Simulation summary

[HSE06 ΔSCF on r2SCAN+rVV10 geometries] amorphous Al2O3 with 7.2 OH per nm², surface Al atom (bonded to 4 O, and to C of the adsorbate; 1.5 Å below the adsorbate-free surface's top heavy atom) beside reacted AlMe3 (split into C2H6Al (on O) and CH3 (on Al)), coverage 0.90 per nm² (remark: its lab check passed, but had no case like this; one small patch, and a learned potential made the glass; the surface is metastable, as it has a lower form; its calibration, in a metal, may not carry over; other products may be lower): Al 2p3/2 BE (vs. E_vac of the adsorbate-free surface, one-point calibration to experiment) = 78.90 eV
[PBEsol ΔSCF on r2SCAN+rVV10 geometries] pristine p(2×2)-reconstructed Si(100) with buckled dimers, Al atom (in CH3Al; bonded to C, and to 3 Si of the surface) of reacted AlHMe2 (split into CH4Al (on Si) and CH3 (on Si)), adsorbate coverage of 0.85 per nm² (remark: its lab check passed, but had no case like this; its calibration, in a metal, may not carry over; other products may be lower): Al 2p3/2 BE (vs. E_vac of the adsorbate-free surface, one-point calibration to experiment) = 78.40 eV
[HSE06 ΔSCF on r2SCAN+rVV10 geometries] a-SiO2 (4.1 OH/nm²), Al atom (in AlCl2; bonded to 2 Cl, and to 2 O of the surface) of the adsorbed product of the step O-H* + AlCl3 → O-AlCl2* + HCl, adsorbate coverage of 0.69 per nm² (remark: its lab check passed, but had no case like this; one small patch, and a learned potential made the glass; the surface is metastable, as it has a lower form; its calibration, in a metal, may not carry over; the product may have lower forms): Al 2p3/2 BE (vs. E_vac of the adsorbate-free surface, one-point calibration to experiment) = 80.80 eV
[r2SCAN ΔSCF on r2SCAN+rVV10 geometries] bare NiAl(110), Al atom (bonded to O and 2 C, and to Ni of the surface) of intact adsorbed AlMe2(OiPr), coverage 1.08 per nm² (remark: its lab check passed, but had no case like this; its calibration, in a metal, may not carry over): Al 2p3/2 core-level binding energy relative to EF (calibrated against one experimental peak) = 72.43 eV
[r2SCAN ΔSCF on r2SCAN+rVV10 geometries] clean (010) face of orthorhombic NiSi (Pnma, shortest axis b), Al atom (bonded to 3 H and N, and to 2 Ni and Si of the surface) of intact adsorbed AlH3(NMe3), adsorbate coverage of 0.89 per nm² (remark: its lab check passed, but had no case like this; the thin slab distorts; the surface is metastable, as it has a lower form; its calibration, in a metal, may not carry over; at best metastable, as a reacted form is lower): Al 2p3/2 core-level binding energy relative to EF (calibrated against one experimental peak) = 73.88 eV
[r2SCAN ΔSCF on r2SCAN+rVV10 geometries] adsorbate-free Al(111), surface Al atom (bonded to 9 Al, and to Al of the adsorbate; 0.1 Å above the adsorbate-free surface's top heavy atom) beside intact adsorbed AlCl3, adsorbate coverage of 0.91 per nm² (remark: its lab check passed, but had no case like this): Al 2p3/2 core-level binding energy relative to EF (calibrated against one experimental peak) = 72.41 eV, Al 2p3/2 BE shift from the substrate signal = -0.24 eV, initial-state part of BE(Al 2p3/2) − BE(substrate Al 2p3/2) = -0.25 eV, final-state contribution to the Al 2p3/2 core-level shift relative to the substrate peak = 0.01 eV
[RPBE ΔSCF on r2SCAN+rVV10 geometries] clean (110)-oriented RuAl surface, surface Al atom (bonded to 6 Ru and 3 Al, and to C and Co of the adsorbate; 0.1 Å below the adsorbate-free surface's top heavy atom) beside intact adsorbed dicobalt hexacarbonyl tert-butylacetylene, adsorbate coverage of 1.00 per nm² (remark: its lab check passed, but had no case like this; its calibration, in a metal, may not carry over; at best metastable, as a reacted form is lower): Al 2p3/2 core-level binding energy relative to EF (calibrated against one experimental peak) = 72.09 eV
[HSE06 ΔSCF on r2SCAN+rVV10 geometries] AlN(10-10) with one NH2 on each surface Al atom and one H on each surface N atom, Al atom (in C2H5Al; bonded to C, and to 3 N of the surface) of the adsorbed product of the step N-H* + N-AlEt2* → (N)2AlEt* + C2H6 (earlier: AlEt3 monomer binds at N-H and loses Et as C2H6), adsorbate coverage of 1.08 per nm² (remark: its lab check passed, but had no case like this; its calibration, in a metal, may not carry over; the product may have lower forms): Al 2p3/2 BE (vs. E_vac of the adsorbate-free surface, one-point calibration to experiment) = 77.41 eV
[PBEsol ΔSCF on r2SCAN+rVV10 geometries] adsorbate-free Ir(111), Al atom (bonded to 3 Cl, and to Ir of the surface) of intact adsorbed AlCl3, adsorbate coverage of 0.98 per nm² (remark: its lab check passed, but had no case like this; its calibration, in a metal, may not carry over): Al 2p3/2 core-level binding energy relative to EF (calibrated against one experimental peak) = 73.40 eV
[r2SCAN ΔSCF on r2SCAN+rVV10 geometries] bare C54-TiSi2(001), Al atom (in AlCl3; bonded to 3 Cl, and to 2 Si and 2 Ti of the surface) of reacted AlCl3 (inserted into a surface bond), coverage 0.64 per nm² (remark: its lab check passed, but had no case like this; the thin slab distorts; the surface is metastable, as it has a lower form; its calibration, in a metal, may not carry over; other products may be lower): Al 2p3/2 core-level binding energy relative to EF (calibrated against one experimental peak) = 74.47 eV
[HSE06 ΔSCF on r2SCAN+rVV10 geometries] gaseous chlorodimethylaluminium (AlMe2Cl), Al atom (bonded to 2 C and Cl), single molecule in vacuum (remark: its lab check passed, but lacked some of these elements; its calibration, in a metal, may not carry over): Al 2p3/2 binding energy (referenced to the vacuum level, calibrated to one measured line) = 80.43 eV
[PBEsol ΔSCF on r2SCAN+rVV10 geometries] adsorbate-free Mo(110), Al atom (in CH3Al; bonded to C, and to 4 Mo of the surface) of reacted AlHMe2 (split into CH3Al (on Mo), H (on Mo) and CH3 (on Mo)), adsorbate coverage of 0.89 per nm² (remark: its lab check passed, but had no case like this; its calibration, in a metal, may not carry over; other products may be lower): Al 2p3/2 core-level binding energy relative to EF (calibrated against one experimental peak) = 72.02 eV
[r2SCAN ΔSCF on r2SCAN+rVV10 geometries] adsorbate-free Co(0001), Al atom (in C4H10Al; bonded to 2 C, and to 3 Co of the surface) of reacted AlEt3 (split into C4H10Al (on Co) and C2H5 (on Co)), adsorbate coverage of 1.19 per nm² (remark: its lab check passed, but had no case like this; its calibration, in a metal, may not carry over; other products may be lower): Al 2p3/2 core-level binding energy relative to EF (calibrated against one experimental peak) = 72.18 eV